Within DFT (r2SCAN), an O atom (bonded to 2 Ga and 1 Zn; 2.62 Å from the defect) at an O vacancy holding one H (charge -1; as H on metal; the missing O was bonded to 2 Ga and 2 Zn; nearest metals Ga at 1.8 Å, Zn at 2.1 Å, Zn at 2.1 Å, Ga at 2.4 Å and Ga at 3.3 Å) in gallium zinc oxide (amorphous, 2 Ga per 1 Zn) (remark: not checked against measurements; a learned potential made the glass; metals trap two of the electrons; includes a lasting rearrangement of the glass; without the cell's charged background, about 0.2 eV higher per unit of positive charge; with the core hole its sign may differ) is found to have an O 1s BE shift (initial state only) vs. mean O BE of the defect-free film of -0.33 eV and an O 1s binding energy shift in the initial-state approximation, relative to the same atom without the defect of 0.24 eV.
Within r²SCAN+rVV10, a bilayer of HfSSe (S-Hf-Se from the bottom) on SnS2 sliding from AbC AbC to AbC BcA stacking (sites lettered from the bottom, anions in capitals, strained to a common lattice) (remark: not checked against measurements) is found to have a lattice parameter a of 3.671 Å, a biaxial strain ε applied to the SnS2 layer of 0.43 %, a (a − a_0)/a_0 of the HfSSe (S-Hf-Se from the bottom) layer under biaxial strain of -0.43 %, a size of the electrostatic potential jump across an isolated HfSSe layer strained to this lattice of 0.047 V, a Δ(V_vac,top − V_vac,bottom) of 14.9 mV and a reversible 2D polarisation P_⊥ (half the absolute change in perpendicular dipole moment per unit area) of 0.066 pC/m.
Within HSE06+D3(BJ), a V_S carrying 2 extra F atoms near the amorphous Al2O3/single-layer MoS2 interface (at a depth of 1.5 Å in single-layer MoS2 from interface 1) (remark: one site in one model; its depth differs with its charge) is found to have a total spin magnetic moment (q = -1) of 1 Bohr magnetons and a highest Hirshfeld atomic spin density, on Mo, q = -1 of 0.79 Bohr magnetons.
Within r²SCAN+rVV10, a gain peak (mostly the O-H stretch of hydrogen-bonded OH bonded to Ga and In) in the infrared difference spectrum (after less before, reacting groups only, field normal to the surface, 20 cm-1 line width) of the step O-H* + O-SiH2(NEt2)* → (O)2SiH2* + HNEt2 (earlier: SiH2(NEt2)2 binds at O-H and loses NEt2 as HNEt2) on a-InGaZnO4 surface at a coverage of 6.9 OH/nm² (cell area 1.2 nm²) (remark: such values missed their lab check in r2SCAN+rVV10; one small patch, and a learned potential made the glass; the product may have lower forms) is found to have a ν̃_harm of 3317 cm^-1.